C on Ga's site with added H near the interface of Al2O3 on GaN(0001), 3.3 Å into the GaN from interface 1, the Ga face, (0001), of GaN against Al2O3 by HSE06 hybrid DFT (remark: one site in one model; a metastable level; the passivant doesn't stay bonded at the defect; includes a wider rearrangement of the stack; this method missed its lab check) -> E(+3/+2) − E_V, with E_V of GaN 0.00 eV
Se-substituted two-Si-backed N dangling bond in the interface region of Si3N4 on polar GaN surfaces, 5.4 Å into the amorphous Si3N4 from interface 1, the Ga face, (0001), of GaN against Si3N4 by HSE06 hybrid DFT (remark: one site in one model; the defect moves or rebonds away from this site; this method missed its lab check) -> E(+2/0) − E_V, with E_V of GaN 1.58 eV
N on O's site near the interface of SiO2 on the polar faces of GaN, 6.0 Å into the amorphous SiO2 from interface 2, the N face, (000-1), of GaN against SiO2, at a site bonded to 2 Si by HISS (remark: one site in one model; includes a wider rearrangement of the stack; not converged with the cell's size; the same calculation in HSE06 missed its lab check) -> E(+3/+2) − E_V, with E_V of GaN 1.06 eV, E(+2/0) − E_V, with E_V of GaN 1.54 eV